First-principles data

WSnS4 (P3m1) / r2SCAN+rVV10+SOC / DOS within ~0.2 eV of E_F: 0.240 states/eV per atom
InPO3 (R3m) / rev-vdW-DF2 / m_e*: 0.17 mₑ
Y2Sc2InN5 (R3m) / PET-OMat-S (machine-learned potential) / single-crystal elastic constant C44: 93.74 GPa
Zn2SSe (P3m1), uniaxial strain ∥ [0001]: +1%, transverse dimensions constant / MACE-MPA-0 (machine-learned potential) / strain-induced change in total energy: 0.792 meV per atom / axial stress under uniaxial loading (tensile positive): 1.156 GPa
Cs2ZrWCl6 (P-3m1) / r2SCAN meta-GGA (remark: doubtful: it includes the strain energy of another functional's geometry) / formation energy per atom: -1.58 eV/atom
Ge2Si (I-4m2), ε_biax = +2% in the (001) plane, all other strains zero / Tersoff (force field) / wavenumber of the lowest-lying optical phonon at the Brillouin zone centre (negative if imaginary): 133.7 cm⁻¹
In3AlP4 (I2_12_12_1) / DFT (PBEsol) / ρ: 4.292 g/cm^3 / average nearest-neighbor distance: 2.458 Å / a-axis lattice constant: 5.766 Å / length of lattice vector b: 5.769 Å / unit cell dimension c: 23.04 Å
β-LiGaO2, biaxially strained by -0.5% in the (010) plane / DFT (PBE) / calculated band gap E_g: 3.20 eV [lab value: unstrained LiGaO2 (orthorhombic, Pna21): band gap 5.6 eV]